| compound | system | functional | remark | ⁶⁷Zn quadrupolar coupling constant C_Q [MHz] | asymmetry η<sub>Q</sub> of the quadrupole coupling tensor |
|---|---|---|---|---|---|
| InGaZnO<sub>4</sub> (amorphous, low density, 5.53 g/cm³) | Zn atom (bonded to 4 O at 1.94 to 2.04 Å) (the 3rd highest in coupling of 3 such), quenched structure 1, no defects | r2SCAN meta-GGA | such values missed their lab check; a learned potential made the glass | -23.6 | 0.67 |